## monoclinic ordered AlAs0.5Sb0.5 (space group C2/m), Se at the Sb position (Se(Sb)), 1 in 18
HSE06 results
remark: doubtful
substitutional energy: -1.54 eV

## pilsenite (Bi4Te3), Pt at the Bi position (Pt(Bi)) (6-fold site), 1 in 16
r²SCAN results
substitutional energy: 0.96 eV